Simulation summary

1. Ni2In in Cmcm, +3% uniaxial strain along [100]: r2SCAN lattice parameter along the a axis 3.676 Å, b lattice parameter 11.43 Å, c-axis lattice parameter 3.883 Å, crystallographic density D<sub>x</sub> 9.455 g/cm^3, mean nearest-neighbour distance 2.565 Å, smallest first-neighbour distance of nickel 2.558 Å
2. Cu<sub>5</sub>Ge in No. 12, -2.4% biaxial strain parallel to (100): r2SCAN lattice parameter along the a axis 8.217 Å, b lattice parameter 3.604 Å, c-axis lattice parameter 4.995 Å, crystallographic density D<sub>x</sub> 9.185 g/cm^3, mean nearest-neighbour distance 2.471 Å, smallest first-neighbour distance of copper 2.458 Å
3. Pt2CoPdNi4Si4 in Amm2, -1% biaxial strain in the (001) plane: r2SCAN lattice parameter along the a axis 3.452 Å, b lattice parameter 6.920 Å, c-axis lattice parameter 12.13 Å, crystallographic density D<sub>x</sub> 10.35 g/cm^3, mean nearest-neighbour distance 2.295 Å, smallest first-neighbour distance of platinum 2.345 Å
4. SnGe4Te5 in Cm, +2% uniaxial strain along [100]: PBEsol lattice parameter along the a axis 7.592 Å, b lattice parameter 4.206 Å, c-axis lattice parameter 17.34 Å, crystallographic density D<sub>x</sub> 6.332 g/cm^3, mean nearest-neighbour distance 2.846 Å, smallest first-neighbour distance of tellurium 2.816 Å